Computed values

TiGeSiO6 (P2) (uniaxial [001] strain of -2.4%) was studied in mBJ (remark: doubtful), where its harmonic mean of the directional hole effective masses equals 3.323 m_0.

Within GGA-PBEsol, NbMo (Cmmm) is found to have an atomic volume of 16.3 A^3/atom.

A sheet of HfTaSe2Te2 (+1% uniaxial strain along a shortest lattice vector) was studied in GGA-PBE (remark: doubtful), where its E_vac − EF equals 4.38 eV.

Within MACE-MPA-0 (machine-learned potential), ScCu2GaO4 (P-3m1) (-3% biaxial strain in the (0001) plane) (remark: without LO-TO splitting) is found to have a highest phonon wavenumber at q = 0 (without LO–TO splitting) of 688 1/cm.